DFT results

F interstitial in amorphous InGaZnO4, -1 charge state, F as fluoride coordinated to three Zn atoms at 1.98, 2.10 and 2.28 Å | r²SCAN (remark: a learned potential made the glass) | highest harmonic vibrational frequency of the defect atoms (host fixed): 402 cm-1 | Bader charge on that F atom: -0.80 e